Hf-O bond breaking by HF(aq) plus H3O⁺(aq) in HfO2 modeled as a Hf(OH)F2-OHf(OH)3 cluster (3 additional explicit water molecules, 1 M preassociated etchant, incoming ligand binds to the metal first) was studied in ωB97M-V/SMD//B3LYP-D4 (remark: this method missed its lab check; a structure keeps a stray imaginary mode; includes the metal's uptake of water; the metal may hold too few waters; forms with a further bridge, which can be much lower, were left out), where its first transition-state free energy referenced to the reactants at infinite separation (hafnium–fluorine bond formation, 25 °C) equals -141.0 kJ mol⁻¹.